We ran r2SCAN+U on MnPuF6 (space group Fm-3m) and found that its per-atom electron population of the occupied F(2p) states is 5.5 and its occupied F 2p band center relative to the valence band maximum is -4.33 eV. We ran r2SCAN on tetragonal ZnCu2Sr2O2Se2 (space group I4/mmm) and found that its in-plane (ab) electron effective mass is 0.20 m_e and its electron mass parallel to the c-axis is 0.17 m_e. When hexagonal AgCuRhMg3Y3 (space group P-6) is calculated with r2SCAN, the NN Mg–Cu separation is 2.69 Å, the NN Y–Rh separation is 2.91 Å and the NN Mg–Ag separation is 2.93 Å. We ran r2SCAN on orthorhombic PdAg2O2 (space group Immm) and found that its modulus of rigidity (G) is 20.3 GPa, its modulus of elasticity is 57.3 GPa, its Poisson's ratio (μ) is 0.41, its crystal density is 8.63 g cm⁻³, its bulk modulus is 100 GPa and its universal anisotropy index A^U is 4.2. We ran r2SCAN on tetragonal FeTaSc2 (space group P4mm) and found that its unscreened free-electron (Drude) plasma energy is 2.94 eV, its lowest of the three principal unscreened plasma energies is 2.18 eV, its lowest bulk plasmon energy is 14.78 eV, its plasmonic figure of merit −ε′/ε″ at 633 nm is 0.05, its percentage of solar radiation absorbed by an opaque slab is 43 % and its T_lum (film thickness 10 nm) is 27 %. When tetragonal VGe2 (space group I4/mmm) is calculated with r2SCAN, the worst-axis ρ0λ is 16.2 ×10⁻¹⁶ Ω m². We ran r2SCAN on the 99Ru Mössbauer spectrum of 6H-BaRuO3 (space group P63/mmc) and found that its average isomer shift relative to Ru metal is -0.33 mm/s. We ran r2SCAN on orthorhombic Tl5Lu3 (space group Cmcm) and found that its DOS at EF with SOC is 0.49 per eV per atom. When Ba4Zn2In (space group R-3m) is calculated with r2SCAN, the NN Ba–In separation is 3.55 Å and the NN Ba–Zn separation is 3.56 Å. When tetragonal Pt4PdRh4 (space group I4/mmm) is calculated with r2SCAN, the L* value is 90, the CIELAB a* is 0.00, the CIE 1976 b* coordinate is 3 and the CIELAB chroma C* is 3. We ran r2SCAN+rVV10 on C22H19NOSe (space group P1) and found that its mean atoms-in-molecules (AIM) basin volume for C is 10.8 Å³, its mean atoms-in-molecules (AIM) basin volume for H is 6.6 Å³, its mean atoms-in-molecules (AIM) basin volume for O is 15.8 Å³, its mean atoms-in-molecules (AIM) basin volume for N is 10.9 Å³ and its mean atoms-in-molecules (AIM) basin volume for Se is 36.8 Å³. When KGeICl2 (space group P21/m) is calculated with r2SCAN+rVV10, the average partial charge on potassium by Bader partitioning is 0.87 e, the average partial charge on germanium by Bader partitioning is 0.97 e, the average partial charge on iodine by Bader partitioning is -0.52 e and the average partial charge on chlorine by Bader partitioning is -0.66 e.